{"compound": "cubic InP", "space_group": "F4̄3m, #216", "system": "Sn_In-Sn_In pair", "method": "r2SCAN", "lowest energy found relative to the nearest-neighbour configuration for defects 5.91 Å apart in charge state +2 [eV]": -0.09}
{"compound": "B1 MgO", "system": "V_Mg-Ti_Mg pair", "method": "r2SCAN", "lowest energy found relative to the nearest-neighbour configuration for defects 4.21 Å apart in charge state 0 [eV]": 0.21}
{"compound": "2H-AlN", "system": "Sc_Al-Mg_Al pair", "method": "r2SCAN", "lowest energy found relative to the nearest-neighbour configuration for defects 4.37 Å apart in charge state -1 [eV]": -0.02}
{"compound": "tetragonal GeO₂", "system": "V_Ge-Sb_Ge pair", "method": "r2SCAN", "lowest energy found relative to the nearest-neighbour configuration for defects 4.41 Å apart in charge state -3 [eV]": 0.84}
{"compound": "wurtzite GaN", "space_group": "P6₃mc, #186", "system": "Sn_Ga-Sc_Ga pair", "method": "r2SCAN", "lowest energy found relative to the nearest-neighbour configuration for defects 4.5 Å apart in charge state +1 [eV]": -0.01}
{"compound": "c-In₂O₃", "system": "Zn_In-Mo_In pair", "method": "r2SCAN", "lowest energy found relative to the nearest-neighbour configuration for defects 5.08 Å apart in charge state +2 [eV]": 0.51, "lowest energy found relative to the nearest-neighbour configuration for defects 5.13 Å apart in charge state +2 [eV]": 0.53}
{"compound": "alpha-Al₂O₃", "system": "La_Al-La_Al pair", "method": "r2SCAN", "lowest energy found relative to the nearest-neighbour configuration for defects 3.85 Å apart in charge state 0 [eV]": 1.41}
{"compound": "zincite (ZnO)", "system": "V_Zn-Sn_Zn pair", "method": "r2SCAN", "lowest energy found relative to the nearest-neighbour configuration for defects 4.56 Å apart in charge state 0 [eV]": 0.77}
{"compound": "baddeleyite (ZrO₂)", "system": "Sr_Zr-Mg_Zr pair", "method": "r2SCAN", "lowest energy found relative to the nearest-neighbour configuration for defects 4.56 Å apart in charge state -4 [eV]": -0.06}
{"compound": "zinc-blende Si₀.₅Ge₀.₅", "system": "Sb_Si-As_Si pair, ordered alloy", "method": "r2SCAN", "lowest energy found relative to the nearest-neighbour configuration for defects 5.55 Å apart in charge state +2 [eV]": -0.08}
{"compound": "rutile (TiO₂)", "system": "V_O-Mg_Ti pair", "method": "r2SCAN", "remark": "sensitive to the host's soft mode", "lowest energy found relative to the nearest-neighbour configuration for defects 3.49 Å apart in charge state 0 [eV]": 0.36, "lowest energy found relative to the nearest-neighbour configuration for defects 3.56 Å apart in charge state 0 [eV]": 0.25, "lowest energy found relative to the nearest-neighbour configuration for defects 4.08 Å apart in charge state 0 [eV]": 0.45, "lowest energy found relative to the nearest-neighbour configuration for defects 4.52 Å apart in charge state 0 [eV]": 0.22, "lowest energy found relative to the nearest-neighbour configuration for defects 4.57 Å apart in charge state 0 [eV]": 0.31}
{"compound": "zinc-blende GaAs", "system": "Te_As-Ga_As pair", "method": "r2SCAN", "lowest energy found relative to the nearest-neighbour configuration for defects 5.67 Å apart in charge state -1 [eV]": 0.15}
{"compound": "4H-SiC", "space_group": "P63mc", "system": "As on Si's site next to As on Si's site", "method": "r2SCAN", "lowest energy found relative to the nearest-neighbour configuration for defects 4.36 Å apart in charge state +2 [eV]": -0.16}
{"compound": "cubic Y₂O₃", "system": "V_O-Ge_Y pair", "method": "r2SCAN", "lowest energy found relative to the nearest-neighbour configuration for defects 4.0 Å apart in charge state +3 [eV]": 1.15, "lowest energy found relative to the nearest-neighbour configuration for defects 4.22 Å apart in charge state +3 [eV]": 1.30, "lowest energy found relative to the nearest-neighbour configuration for defects 4.47 Å apart in charge state +3 [eV]": 1.12, "lowest energy found relative to the nearest-neighbour configuration for defects 4.49 Å apart in charge state +3 [eV]": 1.10, "lowest energy found relative to the nearest-neighbour configuration for defects 4.5 Å apart in charge state +3 [eV]": 1.18, "lowest energy found relative to the nearest-neighbour configuration for defects 4.51 Å apart in charge state +3 [eV]": 1.24}
{"compound": "sinoite (Si₂N₂O)", "system": "N_O-B_Si pair", "method": "r2SCAN", "lowest energy found relative to the nearest-neighbour configuration for defects 3.34 Å apart in charge state -2 [eV]": -0.53, "lowest energy found relative to the nearest-neighbour configuration for defects 3.69 Å apart in charge state -2 [eV]": -0.60, "lowest energy found relative to the nearest-neighbour configuration for defects 3.76 Å apart in charge state -2 [eV]": -0.61, "lowest energy found relative to the nearest-neighbour configuration for defects 4.0 Å apart in charge state -2 [eV]": -0.63}
{"compound": "cubic diamond (C)", "system": "Sn_C-Sn_C pair", "method": "r2SCAN", "remark": "Sn_C–Sn_C(0) may not be converged", "lowest energy found relative to the nearest-neighbour configuration for defects 2.52 Å apart in charge state 0 [eV]": -4.61, "lowest energy found relative to the nearest-neighbour configuration for defects 2.95 Å apart in charge state 0 [eV]": -5.16, "lowest energy found relative to the nearest-neighbour configuration for defects 3.56 Å apart in charge state 0 [eV]": -4.55}